formula	symmetry	system	method	remark	result
NiAs-type PtSb	P63/mmc	r2SCAN structure	LAK	-	areal ballistic conductance for transport normal to the (0001) plane 0.702 ×10¹⁵ S/m²; areal ballistic conductance for transport normal to the (10-10) plane 0.653 ×10¹⁵ S/m²; areal ballistic conductance for transport normal to the (11-20) plane 0.661 ×10¹⁵ S/m²; areal ballistic conductance for transport normal to the (10-11) plane 0.655 ×10¹⁵ S/m²
tetragonal diplatinum silicide	-	-	PBEsol	not checked against measurements	areal ballistic conductance for transport normal to the (001) plane 0.996 ×10¹⁵ S/m²; areal ballistic conductance for transport normal to the (100) plane 0.500 ×10¹⁵ S/m²; areal ballistic conductance for transport normal to the (110) plane 0.544 ×10¹⁵ S/m²; areal ballistic conductance for transport normal to the (101) plane 0.703 ×10¹⁵ S/m²; areal ballistic conductance for transport normal to the (111) plane 0.630 ×10¹⁵ S/m²; mean ballistic G/A, averaged over all planes 0.697 ×10¹⁵ S/m²